Rh(acac)(cod)/H2O thermal ALD process for Rh on Rh(100), doses: 10 Pa for 2 s then 100 Pa for 10 s, with 5 s purges, acac: acetylacetonate, cod: 1,5-cyclooctadiene | a mean-field microkinetic model on optB88-vdW//rev-vdW-DF2 (worse than guessing on published processes) (remark: this model missed its lab check; the model has no sink for the precursor's carbon, so any that stays limits growth; saturation is unsure, as dense layers rebuild the surface; no growth of Rh, with solid C favoured; that may be false, as this functional puts deposition too far uphill) | net per-cycle Rh growth at 100 °C: 0.0093 atoms/nm²